First-principles data

Compound & Symmetry & System & Theory & Remark & Result \\
\hline
W & Im$\bar{3}$m & ordered Pd-for-W substitution (1 per 16 W sites), neutral W15Pd cell of symmetry Pm-3m, in tension along [100], other stresses relaxed & DFT-r2SCAN & - & ε$_{trans}$ (⊥ load, ⊥ [010]) at ε$_{axial}$ = +15% -4.9 %; ε$_{trans}$ (⊥ load, ⊥ [010]) at ε$_{axial}$ = +17.5% -5.9 % \\
Rh(cod)Cp adsorbed on Rh(100) & - & cod: 1,5-cyclooctadiene & rev-vdW-DF2 & - & ΔZPE of adsorption -0.08 eV; net Bader charge of the adsorbate 0.09 e; ΔΦ$_{ads}$ at an area of 1.82 nm² per adsorbate -1.31 eV; highest unscaled harmonic adsorbate frequency ω$_{max}$ 3109 cm-1 \\
In-Ga-Zn oxide (amorphous, 2:3:1 metal atomic ratio) & - & Ga atom (bonded to 5 O at 1.88 to 1.98 Å), defect-free, quenched sample 4 & r²SCAN with semicore states & such values missed their lab check; a learned potential made the glass & ⁷¹Ga quadrupolar coupling constant C_Q 17.1 MHz \\
amorphous In2O3 & - & O atom (bonded to 4 In; 2.71 Å from the defect) at interstitial H (charge -1; as H on metal; nearest metals In at 1.9 Å, In at 2.0 Å, In at 2.8 Å, In at 3.3 Å and In at 3.6 Å) & DFT-r2SCAN & not checked against measurements; a learned potential made the glass; usually not the lowest form at this charge; without the cell's charged background, about 0.2 eV higher per unit of positive charge; with the core hole its sign may differ & initial-state ΔBE(O 1s) vs. the O mean in the defect-free film -0.22 eV; initial-state ΔBE(O 1s) vs. the same atom without the defect -0.28 eV \\
HF-mediated Si–O bond scission in the SiO$_2$ model cluster Si(OH)$_3$-OSi(OH)$_3$ in water & - & 1 further explicit water, etchant at 1 mol/L, associative path & LC-ωPBE-D3(BJ)/SMD//B3LYP-D4 & this method missed its lab check & Int3 adduct free energy vs. free reactants (25 °C) 38.1 kJ/mol; free energy of the product complex with respect to the isolated reactants at 25 °C 13.2 kJ/mol \\
MoSi$_2$ & I4/mmm & (001) cleavage with Cu replacing Mo atoms at the fracture plane, C11b structure, 2.44 Cu per nm² or 1 per 4 primitive cells of the plane, neutral cell, cut between atomic planes 1.33 Å apart, with Si outermost on both sides & DFT-r2SCAN & not checked against measurements & segregation energy per Cu atom from the bulk to the relaxed fracture surface (negative for an embrittler) -2.18 eV; relative shift of the relaxed separation work from the pure-crystal value -17.3 %; energy per unit cross-sectional area to cleave into two relaxed surfaces 4.08 J/m^2 \\
α-cristobalite SiO$_2$(101) slab bearing 4.9 single silanols (≡Si-OH) per square nanometer of surface & - & band of the Si-O stretch of OH bonded to Hf and Si (one mode per cell) at the reacting site after the step O-HfCl3* + H2Se → O-HfCl2(SeH)* + HCl (earlier: HfCl4 binds at O-H and loses Cl as HCl), 1.6 nm² cell & r²SCAN+rVV10 & not checked against measurements; the product may have lower forms & per-cell infrared absorption intensity for light polarized normal to the surface 53 km/mol \\
one He atom on defective freestanding ML 1H-MoTe$_2$ (single Te vacancy in the top plane) & - & - & transition-state theory on HSE06-D3(BJ) on r²SCAN+rVV10 geometries & not checked against measurements; rough, by a factor of ten or more; no tunnelling & log10 of the permeation rate per pore in s⁻¹ from the gas at 1 bar and 25 °C -54.7; log10 of the permeation rate per pore in s⁻¹ from the gas at 1 bar and 400 °C -20.5 \\
amorphous In-Ga-Zn oxide (In:Ga:Zn = 1:2:1) & - & Ga atom (bonded to 5 O; 3.14 Å from the defect) at interstitial H (charge -1; as H on metal; nearest metals Ga at 1.5 Å, Zn at 2.3 Å, Ga at 3.1 Å, Ga at 3.2 Å and Ga at 3.2 Å) & DFT-r2SCAN & not checked against measurements; a learned potential made the glass; usually not the lowest form at this charge; without the cell's charged background, about 0.2 eV higher per unit of positive charge; with the core hole its sign may differ & initial-state ΔBE(Ga 1s) vs. the Ga mean in the defect-free film -0.38 eV; initial-state ΔBE(Ga 1s) vs. the same atom without the defect 0.07 eV \\
beta-Ga2O3 & C2/m & Al on Ga's site next to Mg on Ga's site, charge +1, spin 1, on the Ga site with 6 O at a mean 2.00 Å and the Ga site with 6 O at a mean 2.00 Å, about C1 symmetry, nucleus: Ga with 4 O at 1.80 to 1.93 Å, 3.63 Å from the atom with the most spin & DD-PBE0 on HSE06 geometries & the isotropic part lacks core polarization & Fermi contact term for ⁶⁹Ga -37.3 MHz; ⁶⁹Ga anisotropic hyperfine parameter b (A∥ = a + 2b) 1.04 MHz \\
a Si dangling bond (backed by two Si and one O) near the interface of Al-doped HfO2/SiO2 on Si(001) & - & 0.4 Å into the Si from interface 4, the lower (001) face of Si against SiO2, total charge 0, reaction: Si• + H2 → Si-H + H & DFT-HSE06 & one path at one site in one model; the released atom ends up bonded, not free; an end point may not be fully relaxed; the path dips below its start; the reactants have a lower arrangement; this method missed its lab check & initial-state energy relative to the isolated neutral dangling bond and gas-phase H$_2$ 0.25 eV \\
gaseous PtMe3(NH2)⁻ & - & doublet, anion of: amidotrimethylplatinum & ωB97X-D3(BJ) & - & q$_{Hirshfeld}$(Pt) 0.30 e; least positive Hirshfeld (stockholder) charge on one coordinated methyl group -0.39 e; most positive methyl ligand charge (Hirshfeld) -0.30 e; Hirshfeld charge of the amido ligand -0.21 e; Hirshfeld spin density on Pt 0.62; lowest Hirshfeld spin population among the CH3 ligands 0.00 \\
ZrN & Fm-3m & in compression along [100], other stresses relaxed & DFT-r2SCAN & past the first instability in r2SCAN & length of the most stretched Zr–N bond at 14% compressive strain 2.367 Å; length of the most stretched Zr–N bond at 16% compressive strain 2.382 Å; length of the most stretched Zr–N bond at 18% compressive strain 2.403 Å; length of the most stretched Zr–N bond at 20% compressive strain 2.426 Å; length of the most stretched Zr–N bond at 22% compressive strain 2.458 Å; length of the most stretched Zr–N bond at 23% compressive strain 2.499 Å \\
near-interface O vacancy in SiO$_2$/Si(001) & - & 5.3 Å into the amorphous SiO2 from interface 1 & DFT-HSE06 & one site in one model; a metastable level; this method missed its lab check & E(+2/+1) − E$_V$, with E$_V$ of Si 0.01 eV \\
transition state of the gas-phase protolysis Pt(CH3)2(cod) + (CH3)3CNH2 → Pt((CH3)3CNH)(CH3)(cod) + CH4 & - & singlet path; cod: 1,5-cyclooctadiene & ωB97X-D3(BJ) & - & r_H–C (forming bond) 1.41 Å; H–C Mayer bond order (forming bond) 0.51 \\
(111) surface of CdF$_2$ & - & reaction Cd* + pyridine(g) → Cd(py)* (py = pyridine) at a top Cd atom (originally bonded to 7 F), 1.50 nm² cell & ωB97M-V//r²SCAN+rVV10 & not checked against measurements & ligand uptake energy (negative = exothermic) -1.01 eV \\
hydrogenated amorphous silicon, with 10% H (modelled as H12Si108) & - & reaction Si-Si + CH3OH → Si-OCH3 + H-Si of one molecule with one Si-Si bond, at one 2.45 Å bond picked for a low transition state, with the attacked Si bonded to 1 H and 3 Si, and the leaving Si to 4 Si at angles of 109°, 119° and 122° to the bond & transition-state theory on r²SCAN+rVV10 & not checked against measurements; a learned potential made the glass; some cells of the glass have a lower form; may be several orders of magnitude too high; no tunnelling or back reaction & log10(r/s⁻¹) for the per-bond rate r at 25 °C and an equilibrium gas pressure of 1 bar -7.1 \\
monoclinic ZrO2 & P21/c & interstitial C, net spin 1 μB at charge -3 and 0 μB at charge -4, in a metastable form at charge -3 & HISS & one charge is never the lowest (negative U); the same atoms are lower as another defect; the host also self-traps holes; such values missed their lab check & vertical emission energy for radiative hole capture at charge state -4 2.78 eV; vertical photoionisation energy for hole release from charge state -3 5.60 eV \\
4H-SiC & - & point defect Pt$_{\mathrm{Si}}$, 4H polytype, charge -1, spin 3/2, on the hexagonal site of Si, about C3v symmetry, nucleus: C with 4 Si at 1.87 to 1.90 Å, 4.8 Å from the atom with the most spin, mean of 3 alike & r²SCAN on HSE06 geometries & in a test radical the isotropic part was over 25% off the all-electron value & ¹³C Fermi contact term a 4.37 MHz; ¹³C anisotropic hyperfine parameter b (A∥ = a + 2b) 0.64 MHz \\
Si at the (114)[1$\bar{1}$0] Σ9 STGB of fcc Cu & - & substituting for Cu, 3.69 solute atoms per nm² & LAK + Landauer transport & the same calculation in r2SCAN missed its lab check on pure metals' clean boundaries; a lower structure may exist; may not be converged & ΔRA relative to the clean boundary 0.185 fΩ m²; resistance-area product 0.307 fΩ m²; average probability of electron reflection 25.8 %; Landauer conductance per unit area 0.8388 ×10¹⁵ S/m² \\
hydrolysis of the Si–O bond in Si(OH)$_3$-OAl(OH)$_2$(H$_2$O) (aluminum silicate cluster model) by water in aqueous solution & - & 3 further explicit waters, in pure water, associative path & ωB97M-V/C-PCM//B3LYP-D4 & this method missed its lab check; includes the metal's uptake of water; the metal may hold too few waters; forms with a further bridge, which can be much lower, were left out & free energy of the product complex with respect to the isolated reactants at 25 °C -6.0 kJ/mol \\
wurtzite AlN & P63mc & B on Al's site next to Ge on Al's site, charge 0, spin 1/2, about C1 symmetry, nucleus: Al with 4 N at 1.88 to 1.89 Å, 3.18 Å from the atom with the most spin & r²SCAN on HSE06 geometries & this charge is never the stable one & aluminum-27 nuclear quadrupole coupling eQV_zz/h 1.52 MHz; spin-up minus spin-down electron count in the atom's Voronoi cell 0.009 electrons \\
m-HfO$_2$ & - & Vac$_{\mathrm{O}}$–Vac$_{\mathrm{Hf}}$ complex, on the O site with 3 Hf neighbours at a mean 2.08 Å, net spin 0 μB at charge -2 and 1 μB at charge -3, in a metastable form at charge -3 & DFT-r2SCAN & the host also self-traps holes; such barriers missed their lab check, and real ones can be far lower & classical thermal barrier for hole capture from the 1D configuration-coordinate model, starting charge state -3 2.12 eV \\
Li substituted at the Zr position in non-crystalline Ru$_{50}$Zr$_{50}$ & - & mean over sites & DFT-r2SCAN & this method missed its lab check; a learned potential made the glass; some hops end in hardly any well; only 1 site gave a value; sites were chosen for an easy hop of the host's atom & vacancy-hop activation energy relative to Zr self-diffusion (migration barrier difference minus binding energy) -0.11 eV \\
InP & F$\bar{4}$3m & F_i at the 90° In-core Shockley partial, Burgers vector 1/6⟨112⟩, line along ⟨110⟩, glide plane (111), core structure: glide set, with the double-period reconstruction, one defect per 16.7 Å of line & DFT-r2SCAN & - & nearest-neighbor distance of F in bulk, q = -1 2.41 Å; Löwdin charge of F in the bulk, charge state -1 -0.54 e \\
P6_3mc InN with a substitutional C_In concentration of 4.5×10²⁰ cm⁻³ (1.39% of In sites) & - & periodic array of neutral dopants, at the undoped r2SCAN lattice, site symmetry m, no spin-orbit coupling & LAK on r²SCAN geometries & not checked against measurements & VBM energy of the doped crystal relative to the pristine VBM, after alignment at the host cores -0.026 eV; unfolded spectral weight of the valence band maximum 84 %; carbon character of the valence band edge 0.0 %; shift of the conduction band minimum on doping, referenced to the host atomic cores -0.077 eV; spectral weight retained by the conduction band edge 73 %; proportion of the CBM wavefunction residing on C 0.4 % \\
In-Ga-Zn oxide (amorphous, 3:2:1 metal atomic ratio) & - & O atom (of a hydroxyl; neighbours In at 2.14 Å (which has 5 O), In at 2.20 Å (6 O); H at 1.001 Å; 1.0 Å from the defect) at interstitial H (charge -1; as a hydroxyl; nearest metals Ga at 2.3 Å, In at 2.3 Å, In at 2.6 Å, In at 2.9 Å and Ga at 2.9 Å) & r²SCAN ΔSCF & a learned potential made the glass; it may ionize in a larger cell; metals trap two of the electrons, and in HSE06 such forms are almost never as stable as charge +1; without the cell's charged background, about 0.2 eV higher per unit of positive charge & ΔBE(O 1s) relative to the O mean in the defect-free film 0.42 eV \\
amorphous indium gallium oxide with an atomic In:Ga ratio of 1:2 & - & O atom (bonded to 2 In and 1 Ga; 3.79 Å from the defect) at an O vacancy (charge +2; the missing O was bonded to 3 Ga; nearest metals Ga at 1.8 Å, Ga at 2.1 Å, Ga at 2.8 Å, In at 3.1 Å and Ga at 3.5 Å) & HSE06 on r²SCAN geometries & such values missed their lab check; a learned potential made the glass & NQCC C_Q for ¹⁷O 4.64 MHz \\
non-crystalline Na$_2$Si$_2$O$_5$ & - & one N2 molecule, at one cell's bottleneck, centred 0.74 Å from the nearest atom of the undisturbed glass, closest contact N to Na 2.34 Å & PBE0-D3(BJ) on r²SCAN+rVV10 geometries & not checked against measurements; a learned potential made the glass; bonds of the glass change; what the saddle joins is unconfirmed; the barrier is only a lower bound for its path; one of the path's saddles is unconfirmed, so the barrier may be too low; a lower path may be missing & E$_a$ for permeation (highest transition state on the easiest route through the glass vs. the free gas) 1.29 eV; activation energy for diffusion, from the most stable site to the top of the easiest path through the glass 1.32 eV \\
Re & P63/mmc & dissolved Os & optB86b-vdW on r²SCAN geometries & the same calculation in r2SCAN missed its lab check on differences between solutes & equilibrium activation enthalpy of vacancy-assisted diffusion, with its most stable site as the zero of energy 5.51 eV \\
PtAl2 & Fm-3m & free-standing 3.15 nm thick (100) film, 21 atomic layers, both faces Al-terminated & RPBE on rescaled r²SCAN geometries & not checked against measurements & formation energy per atom relative to the bulk compound at 0 K (chemical potential of excess atoms taken from aluminum metal) 0.085 eV/atom; nominal-area surface energy γ (0 K, excess atoms at the chemical potential of bulk Al metal) 1.22 J/m^2 \\
amorphous In-Zn oxide (In:Zn = 1:3) & - & Zn atom (bonded to 4 O; 3.41 Å from the defect) at interstitial H (charge +1; as a hydroxyl; nearest metals Zn at 2.3 Å, Zn at 2.4 Å, Zn at 2.5 Å, Zn at 2.8 Å and In at 3.3 Å) & DFT-r2SCAN & such values missed their lab check; a learned potential made the glass; includes a lasting rearrangement of the glass & ⁶⁷Zn quadrupolar coupling constant C_Q 20.1 MHz; quadrupolar asymmetry parameter η$_Q$ 0.74 \\